First-principles data

orthorhombic NiRhSn2 [Pmc21, #26]
functional: r²SCAN
absorption of a small sphere in water (400 to 700 nm): 14 μm²/μm³
absorption of a small sphere in water (700 to 1350 nm): 4.4 μm²/μm³

rhombohedral Nb3Mo3Si2 [R32, #155]
functional: r²SCAN
absorption of a small sphere in water (400 to 700 nm): 8.8 μm²/μm³
absorption of a small sphere in water (700 to 1350 nm): 3.4 μm²/μm³

cubic NiPtCuSn [F-43m, #216]
functional: r²SCAN
absorption of a small sphere in water (400 to 700 nm): 24 μm²/μm³
absorption of a small sphere in water (700 to 1350 nm): 7.3 μm²/μm³

tetragonal Mg5RhCu4 [P4/mmm, #123]
functional: r²SCAN
absorption of a small sphere in water (400 to 700 nm): 18 μm²/μm³
absorption of a small sphere in water (700 to 1350 nm): 2.7 μm²/μm³

orthorhombic CaNiSn3 [Cmmm, #65]
functional: r²SCAN
absorption of a small sphere in water (400 to 700 nm): 15 μm²/μm³
absorption of a small sphere in water (700 to 1350 nm): 6.6 μm²/μm³

rhombohedral La2Zn17 [R-3m, #166]
functional: r²SCAN
absorption of a small sphere in water (400 to 700 nm): 9.8 μm²/μm³
absorption of a small sphere in water (700 to 1350 nm): 3.5 μm²/μm³

Hf6NiAl2 [P-62m]
functional: r²SCAN
absorption of a small sphere in water (400 to 700 nm): 15 μm²/μm³
absorption of a small sphere in water (700 to 1350 nm): 5.8 μm²/μm³

orthorhombic CaRu2Ga3 [Cmcm, #63]
functional: r²SCAN
absorption of a small sphere in water (400 to 700 nm): 28 μm²/μm³
absorption of a small sphere in water (700 to 1350 nm): 6.4 μm²/μm³

La2Zn4InSi3 [P-4m2]
functional: r²SCAN
absorption of a small sphere in water (400 to 700 nm): 12 μm²/μm³
absorption of a small sphere in water (700 to 1350 nm): 4.4 μm²/μm³

tetragonal CoNi4Al5 [P4/mmm, #123]
functional: r²SCAN
absorption of a small sphere in water (400 to 700 nm): 20 μm²/μm³
absorption of a small sphere in water (700 to 1350 nm): 9.1 μm²/μm³

orthorhombic IrAl2 [Pnma, #62]
functional: r²SCAN
absorption of a small sphere in water (400 to 700 nm): 13 μm²/μm³
absorption of a small sphere in water (700 to 1350 nm): 6.6 μm²/μm³

tetragonal TaV2W2Si10 [I4/mmm, #139]
functional: r²SCAN
absorption of a small sphere in water (400 to 700 nm): 6.5 μm²/μm³
absorption of a small sphere in water (700 to 1350 nm): 6.1 μm²/μm³

tetragonal La2PdCu3Sb4 [P-4m2, #115]
functional: r²SCAN
absorption of a small sphere in water (400 to 700 nm): 15 μm²/μm³
absorption of a small sphere in water (700 to 1350 nm): 4.9 μm²/μm³

Ca3CuZn8 [R3m]
functional: r²SCAN
absorption of a small sphere in water (400 to 700 nm): 15 μm²/μm³
absorption of a small sphere in water (700 to 1350 nm): 3.2 μm²/μm³

Ba3Mg2In7 [R-3m]
functional: r²SCAN
absorption of a small sphere in water (400 to 700 nm): 16 μm²/μm³
absorption of a small sphere in water (700 to 1350 nm): 4.1 μm²/μm³

trigonal Ni2InTe3 [P-3m1, #164]
functional: r2SCAN+rVV10
absorption of a small sphere in water (400 to 700 nm): 18 μm²/μm³
absorption of a small sphere in water (700 to 1350 nm): 4.8 μm²/μm³

tetragonal Ca2Ni3AgSb4 [P-4m2, #115]
functional: r²SCAN
absorption of a small sphere in water (400 to 700 nm): 20 μm²/μm³
absorption of a small sphere in water (700 to 1350 nm): 8.5 μm²/μm³

cubic cobalt digermanide [Fm-3m, #225]
functional: r²SCAN
absorption of a small sphere in water (400 to 700 nm): 16 μm²/μm³
absorption of a small sphere in water (700 to 1350 nm): 7.6 μm²/μm³

tetragonal TmPt2Si2 [I4/mmm, #139]
functional: r²SCAN
absorption of a small sphere in water (400 to 700 nm): 22 μm²/μm³
absorption of a small sphere in water (700 to 1350 nm): 5.8 μm²/μm³

cubic Sc2CuAu [Fm-3m, #225]
functional: r²SCAN
absorption of a small sphere in water (400 to 700 nm): 26 μm²/μm³
absorption of a small sphere in water (700 to 1350 nm): 9.5 μm²/μm³

monoclinic Ag7In2Sn2 [C2/m, #12]
functional: r²SCAN
absorption of a small sphere in water (400 to 700 nm): 12 μm²/μm³
absorption of a small sphere in water (700 to 1350 nm): 2.7 μm²/μm³

monoclinic Ca3Zn2Sn7 [P2/m, #10]
functional: r²SCAN
absorption of a small sphere in water (400 to 700 nm): 14 μm²/μm³
absorption of a small sphere in water (700 to 1350 nm): 3.3 μm²/μm³

HfNb2Mo2 [Cmcm]
functional: r²SCAN
absorption of a small sphere in water (400 to 700 nm): 12 μm²/μm³
absorption of a small sphere in water (700 to 1350 nm): 4.4 μm²/μm³

tetragonal La2Pd5Si [I4mm, #107]
functional: r²SCAN
absorption of a small sphere in water (400 to 700 nm): 19 μm²/μm³
absorption of a small sphere in water (700 to 1350 nm): 5.2 μm²/μm³

monoclinic niobium monosulfide [Cm, #8]
functional: r²SCAN
absorption of a small sphere in water (400 to 700 nm): 11 μm²/μm³
absorption of a small sphere in water (700 to 1350 nm): 3.1 μm²/μm³

tetragonal SrAu4In6 [I-42m, #121]
functional: r²SCAN
absorption of a small sphere in water (400 to 700 nm): 15 μm²/μm³
absorption of a small sphere in water (700 to 1350 nm): 3.2 μm²/μm³

cubic La2CdIn [Fm-3m, #225]
functional: r²SCAN
absorption of a small sphere in water (400 to 700 nm): 19 μm²/μm³
absorption of a small sphere in water (700 to 1350 nm): 5.1 μm²/μm³

orthorhombic Y4ZnInO [Cmcm, #63]
functional: r²SCAN
absorption of a small sphere in water (400 to 700 nm): 24 μm²/μm³
absorption of a small sphere in water (700 to 1350 nm): 5.5 μm²/μm³

tetragonal TiRhAu2 [P4/nmm, #129]
functional: r²SCAN
absorption of a small sphere in water (400 to 700 nm): 8.7 μm²/μm³
absorption of a small sphere in water (700 to 1350 nm): 3.9 μm²/μm³

hexagonal Sc4MgSnC2 [P-6m2, #187]
functional: r²SCAN
absorption of a small sphere in water (400 to 700 nm): 22 μm²/μm³
absorption of a small sphere in water (700 to 1350 nm): 6.2 μm²/μm³

orthorhombic Sc3RhN [Cmcm, #63]
functional: r²SCAN
absorption of a small sphere in water (400 to 700 nm): 18 μm²/μm³
absorption of a small sphere in water (700 to 1350 nm): 6.9 μm²/μm³

monoclinic Sc2Ru3Ga2 [C2/m, #12]
functional: r²SCAN
absorption of a small sphere in water (400 to 700 nm): 13 μm²/μm³
absorption of a small sphere in water (700 to 1350 nm): 3.7 μm²/μm³